With RPBE//rev-vdW-DF2, we obtain for the decomposition of surface-bound CH3NC(CH3)NCH2 to surface-bound CH3NC(CH3)NCH and hydrogen adatom on Cu(111) an activation energy (E_a) relative to the adsorbed reactant state of 1.22 eV and a transition-state energy relative to the gas-phase reactant of 1.13 eV. With rev-vdW-DF2, we obtain for the reaction HCO* → CH* + O* on Al-terminated Ni2Al3(10-11) (remark: this method missed its lab check) an activation energy (E_a) relative to the adsorbed reactant state of 0.72 eV. With rev-vdW-DF2, we obtain for the reaction Ir(C2H4)2(acac)* → Ir(C2H4)(acac)* + C2H4* on Ir(211) precovered with 2.2 B per nm² (1.82 nm² cell, acac: acetylacetonate) (remark: this method missed its lab check on clean surfaces' barriers; it may split as it lands; DFT didn't follow the whole path) an activation energy (E_a) relative to the adsorbed reactant state of 0.24 eV. Calculations on the reaction Ni(iPr-amd)2* → Ni(CH3CH(CH3)NC(CH2)NCH(CH3)CH3)(iPr-amd)* + H* on Ni/Si-terminated NiSi(111) precovered with 3.9 Cl per nm² (1.54 nm² cell, iPr-amd: N,N'-diisopropylacetamidinate) with RPBE//rev-vdW-DF2 (remark: the surface itself rearranges; the layer rearranges into a higher form than its reference, and a lower one may exist; an adsorbed state may be short-lived; the saddle has no imaginary mode on a rigid slab; the search may have missed a lower arrangement of the layer; the reactant is unbound in this method, so this means little) yield an activation energy (E_a) relative to the adsorbed reactant state of 1.72 eV.